Calculated properties

an isolated slab with 8 metal-atom layers built from bulk ferroelectric Pca21 ZrO2 in the (011) orientation (polar axis c, with 1 × (F⁻ added on the positive face and H⁺ added on the negative face) per 38 Å² cell) was studied in r2SCAN+rVV10 (remark: not checked against measurements), where its mean cation–anion bond length in cation layer 7 (numbered from the positively polarized face) equals 2.154 Å and its mean cation–anion bond length in cation layer 8 (numbered from the positively polarized face) equals 2.095 Å.
Within r2SCAN+rVV10, an unsupported (100) nanosheet comprising 12 cationic layers of t-Hf0.5Zr0.5O2 (P42/nmc) (indexed on a 3.6 × 3.6 × 5.2 Å cell, Hf and Zr in alternate planes, bare) (remark: not checked against measurements; it may have no barrier to the lower form; only metastable) is found to have an average bond length in cation layer 7 from the surface with the higher vacuum level of 2.149 Å, an average bond length in cation layer 8 from the surface with the higher vacuum level of 2.129 Å, an average bond length in cation layer 9 from the surface with the higher vacuum level of 2.142 Å, an average bond length in cation layer 10 from the surface with the higher vacuum level of 2.110 Å, an average bond length in cation layer 11 from the surface with the higher vacuum level of 2.138 Å and an average bond length in cation layer 12 from the surface with the higher vacuum level of 2.108 Å.
an isolated slab with 8 metal-atom layers built from bulk ferroelectric Pca21 HfO2 in the (101) orientation (polar axis c, at -1.5% biaxial strain, with 1 × (OH⁻ added on the positive face and H⁺ added on the negative face) per 35 Å² cell) was studied in r2SCAN+rVV10 (remark: not checked against measurements), where its mean cation–anion bond length in cation layer 7 (numbered from the positively polarized face) equals 2.111 Å and its mean cation–anion bond length in cation layer 8 (numbered from the positively polarized face) equals 2.060 Å.